Computed values

According to DFT-HSE06, GaAl₃As₄ (I4̄2m, tetragonal) has a total magnetic moment per atom of 0.00 μB/atom. At the DFT-r2SCAN level, BaCuScS₃ (Cmcm, orthorhombic) shows a total magnetic moment per atom of 0.00 μB/atom. According to DFT-r2SCAN, MgCuAs (I4̄c2, tetragonal) has a density of 5.44 g/cm³, a signed distance to the hull of all other phases (positive above) of 31 meV atom⁻¹ and a cohesion energy of 3.24 eV atom⁻¹. At the DFT-r2SCAN level, the (111̄) Zn₂I₃Br₃ surface (C2, monoclinic) shows a surface energy of 0.13 J/m^2. According to DFT-r2SCAN, LaFe3IrSb12 (R-3) has a density of 8.40 g/cm³, a signed distance to the hull of all other phases (positive above) of 35 meV atom⁻¹ and a cohesion energy of 3.51 eV atom⁻¹. According to r²SCAN+rVV10, silver bismuth telluride (R3̄m, rhombohedral) has a total magnetic moment per atom of 0.00 μB/atom. At the r²SCAN+rVV10 level, TlSe-type indium monotelluride shows a density of 6.28 g/cm³, a cohesion energy of 2.95 eV atom⁻¹ and a DOS at the Fermi level of 0.024 per eV per atom. Experimentally, InTe (I4/mcm) has a density of 6.29 g/cm³ (298 K). At the DFT-r2SCAN level, MoReTc₂ (P4₂/mmc, tetragonal) shows a bulk modulus B of 320 GPa.